Simulation summary

Within DFT (PBEsol), tetragonal AuTa2 in I4/mcm is found to have a (ρλ)_c of 12.76 10⁻¹⁶ Ω m².

Within DFT (r2SCAN), rhombohedral Ti3Ta2Ge in R-3m (on the lattice of Ta2V3Ge) is found to have a (ρλ)_c of 14.56 10⁻¹⁶ Ω m².

tetragonal CuPdHf in P4/nmm was studied in DFT (r2SCAN), where its (ρλ)_c equals 23.02 10⁻¹⁶ Ω m².

trigonal Ga2CaSi2 in P-3m1 (on the lattice of LaGa2Si2) was studied in DFT (PBEsol), where its (ρλ)_c equals 27.58 10⁻¹⁶ Ω m².

MoAlB4 in P6/mmm was studied in DFT (r2SCAN), where its (ρλ)_c equals 8.800 10⁻¹⁶ Ω m².

tetragonal Ir2LaSiAs in I4mm was studied in DFT (r2SCAN), where its (ρλ)_c equals 15.29 10⁻¹⁶ Ω m².

tetragonal ZnGaCu in P4/nmm (on the lattice of CuGaAl) was studied in DFT (PBEsol), where its (ρλ)_c equals 9.285 10⁻¹⁶ Ω m².

hexagonal InCu3Ag2 in P-62m was studied in DFT (r2SCAN), where its (ρλ)_c equals 7.515 10⁻¹⁶ Ω m².

Within DFT (r2SCAN), tetragonal PdZr2H2 in I4/mmm is found to have a (ρλ)_c of 9.182 10⁻¹⁶ Ω m².

Within DFT (r2SCAN), tetragonal Au2TaScCa in I-4m2 is found to have a (ρλ)_c of 40.99 10⁻¹⁶ Ω m².

SrCu2In2 in I4/mmm (on the lattice of SrIr2In2) was studied in DFT (PBEsol), where its (ρλ)_c equals 15.88 10⁻¹⁶ Ω m².

Ba2ZnCd in P4/mmm was studied in DFT (r2SCAN), where its (ρλ)_c equals 15.16 10⁻¹⁶ Ω m².

Within optB86b-vdW, hexagonal AlHfB4 in P6/mmm (1 + 1 superlattice) is found to have a (ρλ)_c of 13.73 10⁻¹⁶ Ω m².

tetragonal Al2ZnZr in P4/mmm was studied in DFT (r2SCAN), where its (ρλ)_c equals 14.33 10⁻¹⁶ Ω m².

hexagonal Au3CaB in P-6m2 was studied in DFT (PBEsol), where its (ρλ)_c equals 7.467 10⁻¹⁶ Ω m².

Within DFT (r2SCAN), hexagonal AuCaGe in P6_3/mmc is found to have a (ρλ)_c of 9.117 10⁻¹⁶ Ω m².

Within DFT (r2SCAN), tetragonal GaPt4Ge in P4/mmm is found to have a (ρλ)_c of 17.94 10⁻¹⁶ Ω m².

Within DFT (PBEsol), tetragonal MoTa2 in P4/mmm is found to have a (ρλ)_c of 10.99 10⁻¹⁶ Ω m².

tetragonal GaSc2Mg in P4/mmm was studied in DFT (r2SCAN), where its (ρλ)_c equals 11.64 10⁻¹⁶ Ω m².

tetragonal AgMgSr4 in P4/mmm was studied in DFT (r2SCAN), where its (ρλ)_c equals 22.01 10⁻¹⁶ Ω m².

trigonal Pt2ZrLaGe2 in P-3m1 was studied in DFT (r2SCAN), where its (ρλ)_c equals 16.92 10⁻¹⁶ Ω m².

Within DFT (r2SCAN), hexagonal CuAu5 in P-62m is found to have a (ρλ)_c of 9.402 10⁻¹⁶ Ω m².

Within DFT (r2SCAN), LaHfNi2Ge2 in P-3m1 (on the lattice of LaTiNi2Ge2) is found to have a (ρλ)_c of 16.26 10⁻¹⁶ Ω m².

Within DFT (PBEsol), tetragonal Li3Te2 in P4mm is found to have a (ρλ)_c of 686.3 10⁻¹⁶ Ω m².

tetragonal InLa2CaN in P4/mmm was studied in DFT (PBEsol), where its (ρλ)_c equals 33.86 10⁻¹⁶ Ω m², its Voigt-Reuss-Hill Poisson ratio ν_VRH equals 0.232, its speed of sound (longitudinal, polycrystalline) equals 4.597 km/s, its transverse wave speed c_T in a polycrystalline solid equals 2.716 km/s and its Debye temperature from elastic constants equals 305.8 K.

Within DFT (PBEsol), tetragonal CuMo2Ti3 in P4/mmm is found to have a (ρλ)_c of 12.06 10⁻¹⁶ Ω m².

Within r2SCAN+SOC, tetragonal ZnTa in P4/mmm is found to have a (ρλ)_c of 22.89 10⁻¹⁶ Ω m².

BaAg2As2 in P4/mmm was studied in DFT (r2SCAN), where its (ρλ)_c equals 9.064 10⁻¹⁶ Ω m².

V2Ag3Zn in P4/mmm (on the lattice of V2Pt3Zn) was studied in DFT (r2SCAN), where its (ρλ)_c equals 20.07 10⁻¹⁶ Ω m².

tetragonal IrSrGe3 in I4mm (on the lattice of SrNiGe3) was studied in DFT (r2SCAN), where its (ρλ)_c equals 13.76 10⁻¹⁶ Ω m².

Within DFT (PBEsol), trigonal Li2Pt3 in P-3m1 (on the lattice of Pt3Ag2) is found to have a (ρλ)_c of 397.0 10⁻¹⁶ Ω m².

Within DFT (r2SCAN), tetragonal Li2CaSr3 in P4/mmm is found to have a (ρλ)_c of 16.72 10⁻¹⁶ Ω m².